SevenNet-l3i5 (machine-learned potential) run on orthorhombic Zn3SSe2 (space group Imm2) finished: volume = 22.5 Å³/atom
DFT-PBEsol run on trigonal Hf4VTa5Si6 (space group P3) finished: volume = 16.3 Å³/atom